Crystal, Symmetry, Functional, Remark, ΔEf [eV/atom]
ordered SrAl0.5In0.5Bi2, "Pmma, #51", hybrid DFT (HSE06), doubtful: it includes the strain energy of another functional's geometry, -0.39
yttrium copper selenide YCuSe2, "P3m1, #156", DFT (PBEsol), -, -1.24
Zr2TeSe, Pmc21, DFT (PBEsol), -, -1.11
intermetallic Ni4Cu3Zn, "I4/mmm, #139", DFT (r2SCAN), -, 0.01
intermetallic Pt2NiZn, "I4/mmm, #139", DFT (LDA), doubtful: it includes the strain energy of another functional's geometry, -0.28
lanthanum yttrium phosphide LaYP2, "R-3m, #166", hybrid DFT (HSE06), doubtful: it includes the strain energy of another functional's geometry, -1.82
Ti3Mo2Pt, Cmmm, MS-PBEl, doubtful: it includes the strain energy of another functional's geometry, -0.48
zirconium rhodium arsenide ZrRhAs, "Pnma, #62", rVV10, doubtful: it includes the strain energy of another functional's geometry, -0.92